When Hf2PdO (Cmcm) is calculated with BEEF-vdW, the density of states within about 0.2 eV of the Fermi level is 0.348 states/eV per atom.
When manganese aluminum boride MAB phase ((100)-plane biaxial strain: -1.2%) is calculated with optPBE-vdW, the net magnetic moment is 0.1 μB/atom.
We ran PBEsol on Au2InGa2 (P63/mmc) ([0001] axis strained uniaxially by +1%) and found that its volume is 20 Å³/atom.
We ran PBEsol on Heusler-type trimanganese silicide ([111] axis strained uniaxially by +1%) (remark: doubtful) and found that its net magnetic moment is 0.3 μB/atom.